First-principles data

| Formula | Space group | System | Method | Remark | Result |
|---|---|---|---|---|---|
| WCs2S4(001) slab | Pnma, orthorhombic | Cs-terminated, with 2 S beneath | r2SCAN+rVV10 | - | azimuthally averaged tensile surface stress 0.1 N/m |
| CdMgTe2 | I-42d, tetragonal | vacancy on the Mg sublattice, under the most favorable growth conditions for the defect | r2SCAN+rVV10 with HSE06 band edges | further charges may be stable | defect formation energy of the +4 charge state for EF at the valence band edge 2.03 eV; defect formation energy of the +3 charge state for EF at the valence band edge 1.49 eV; defect formation energy of the +2 charge state for EF at the valence band edge 1.44 eV; defect formation energy of the 0 charge state for EF at the valence band edge 2.18 eV; defect formation energy of the -1 charge state for EF at the valence band edge 2.68 eV; defect formation energy of the -2 charge state for EF at the valence band edge 3.77 eV |
| AlBa3F9 | Pnma, orthorhombic | vacancy on the F sublattice, 4c site (0.36, 0.25, 0.65) | HSE | - | trap level Et − Ev (+1/0) 6.76 eV; trap depth Ec − Et (+1/0) 2.19 eV; trap level Et − Ev (0/-1) 7.97 eV; trap depth Ec − Et (0/-1) 0.98 eV |
| Os2YbSi2(103) slab | I4/mmm, tetragonal | Os-terminated, with Si beneath | r²SCAN | - | electron work function 4.4 eV |
| MnSrSeO6(0001) slab | P312, trigonal | terminated by a half-occupied layer of Sr, with 3 O beneath | r2SCAN+U | - | surface formation energy 1.1 J m-2 |
| Al5GaCo6(001) slab | Cmmm, orthorhombic | terminated by a half-occupied layer of GaAl2, with 3 Co beneath | r²SCAN | - | local magnetic moment of the topmost Co atoms 1.10 Bohr magnetons |
| TaLaGe3(10-10) slab | P6_3/mmc, hexagonal | Ge-terminated, with La beneath | r²SCAN | - | azimuthally averaged tensile surface stress 1.8 N/m |
| Zn2CaAs2 | P-3m1, trigonal | Zn antisite on the Ca site | r2SCAN with HSE06 band edges | - | zero-phonon line energy E_ZPL for capture of a hole by the defect with charge -1 0.88 eV; reorganisation energy λ for hole capture by a centre of charge -1 0.34 eV; mean energy of the phonons coupled to hole capture by a centre of charge -1 8 meV; lower bound on the Huang–Rhys factor S for hole capture in charge state -1 41.7; classical nonradiative hole-trapping barrier (defect charge -1 before capture) 0.22 eV; luminescence band maximum for radiative capture of a hole by the defect with charge -1 0.54 eV |
| AgNiS2O8(10-14) slab | R-3, rhombohedral | O-terminated, with O and O beneath, from the bulk band edges | HSE | - | ionization energy 8.6 eV |
| YAl3O6 | C2/c | neutral O vacancy, site 8f at 0.14 -0.03 0.53, O-rich | r²SCAN | - | formation energy of the unrelaxed defect 7.01 eV; change in total magnetic moment 0.0 Bohr magnetons |
| ZnO | - | Cr_i diffusion, 3+ charge state, unpaired electrons: 3 | RPA+ on r2SCAN's orbitals | this method missed its lab check | migration energy within the (0 0 1) plane 1.40 eV |
| Ti3SiN | Cmcm, orthorhombic | Al at infinite dilution | r²SCAN | it replaces Si; with a chemical potential of -2.0 eV for the replaced atom | ΔH_sol (elemental solute reference) -0.85 eV |
| CoLaSeO6(10-10) slab | P312, trigonal | LaO2-terminated, with Se beneath, from the bulk band edges | HSE | - | ionization energy 5.2 eV |
| monoclinic ZrO2 | - | complex of Zr-site Ga and Zr-site Mg | HSE | the host may rearrange around Ga_Zr–Mg_Zr(0); shallow levels aren't counted | most positive stable net charge 0 e |
| GaAs | - | complex of As-site C and As-site N | r²SCAN | - | minimum energy found with respect to the nearest pair for charge -1 and defect–defect distance 5.67 Å -0.17 eV |
| InCo2Zr2 | P4/mbm, tetragonal | Al at infinite dilution | r²SCAN | it replaces Co | enthalpy of solution at saturation 0.75 eV; solute-induced volume change 6.0 Å³ per solute atom |